DFT results

When AlBAs2 (P-4m2, tetragonal) (biaxial ε_∥ = +2%, (001) plane) is calculated with PBEsol, the hole mass (harmonic mean over directions) is 0.214 m_e, the shear modulus (Hill average) is 60.22 GPa, the Young's modulus (Hill average) is 146.5 GPa, the elastic constant C11 is 165.8 GPa and the elastic constant C12 is 23.89 GPa.
Experimentally, BN (cubic, F-43m) has a shear modulus of 405 GPa (polycrystal, 298 K). Experimentally, BN (h-BN, P63/mmc) has a Young's modulus of 84 GPa (ceramic, 298 K). We ran PBE on w-BN and found that its hole mass (harmonic mean over directions) is 0.694 m_e, its shear modulus (Hill average) is 383.2 GPa, its Young's modulus (Hill average) is 856.9 GPa, its elastic constant C11 is 927.4 GPa and its elastic constant C12 is 130.9 GPa.
We ran PBEsol+D3(BJ) on cubic K3Bi (Fm-3m, cubic) (remark: doubtful: the gap is so narrow that the bands may be inverted) and found that its hole mass (harmonic mean over directions) is 0.140 m_e.
We ran LDA on K2PdBr4 (P4/mmm, tetragonal) (under uniaxial strain of +3% in the [001] direction, other dimensions fixed) (remark: doubtful) and found that its hole mass (harmonic mean over directions) is 2.763 m_e.
We ran PBE+SOC on rock-salt RbBr (Fm-3m) and found that its hole mass (harmonic mean over directions) is 1.316 m_e.
When rhombohedral KNbO3 (R3m, rhombohedral) is calculated with GLLB-SC (remark: doubtful), the hole mass (harmonic mean over directions) is 1.756 m_e.
We ran PBE on MgCd2Te3 (P3m1, trigonal) and found that its hole mass (harmonic mean over directions) is 0.230 m_e.
When CuAu-I Ga0.5Al0.5As is calculated with AM05, the hole mass (harmonic mean over directions) is 0.159 m_e.
We ran r2SCAN+D3(BJ) on LiAg3Cl4 (Pm-3m, cubic) and found that its hole mass (harmonic mean over directions) is 0.755 m_e and its energy of mixing from AgCl and LiCl in the Fm-3m structure is 27.17 meV/atom.
We ran LDA on ordered AlP0.5As0.5 (R3m, rhombohedral) and found that its hole mass (harmonic mean over directions) is 0.286 m_e.
We ran r²SCAN on Mg8SiGe3 (Pm-3m) and found that its hole mass (harmonic mean over directions) is 0.212 m_e and its energy of mixing from Mg2Si and Mg2Ge in the Fm-3m structure is -0.003 meV/atom.
When Na2Se (Fm-3m, cubic) (at the lattice parameters of Na2S) is calculated with PBEsol (remark: doubtful), the hole mass (harmonic mean over directions) is 0.726 m_e.